{"formula": "LaYB4C4", "sg": "P4/m", "xc": "PBEsol", "calculated energy band gap [eV]": 0.00}
{"formula": "YInScAlO6", "sg": "R3", "xc": "PBEsol", "calculated energy band gap [eV]": 3.39}
{"formula": "In3Ga3P2As4", "sg": "P2", "case": "carbon-on-phosphorus substitution, site fraction 1/4", "xc": "PBE", "calculated E_gap (HOMO-LUMO) [eV]": 0.000}
{"formula": "SrPd2Ge2", "sg": "I4/mmm", "case": "(100) surface, 6.5 Å film", "xc": "r2SCAN", "remark": "doubtful: it includes the strain energy of another functional's geometry", "specific surface energy [J m-2]": 0.98}
{"formula": "GaAlAsP", "sg": "Cm", "xc": "r2SCAN+D4", "V/N [Å³ per atom]": 21.4}
{"formula": "antifluorite potassium chloroplatinate", "case": "(110) slab, 13.7 Å thin film", "xc": "PBEsol", "mean NN distance [Å]": 2.530, "extent of the slab's atomic coordinates along the surface normal [Å]": 13.39, "closest atom–atom distance [Å]": 2.308}
{"formula": "Ti2Si3C5", "sg": "Cm", "case": "boron-on-carbon substitution (site 1 of 5), site fraction 1/15", "xc": "MACE-MPA-0 (machine-learned potential)", "substitution energy E_sub [eV]": 1.43}
{"formula": "beta-silicon nitride", "case": "(0001) slab, 5.9 Å thin film", "xc": "PBEsol+D3", "EA [eV]": 3.96, "measured": "Si3N4 (amorphous): electron affinity 2 eV"}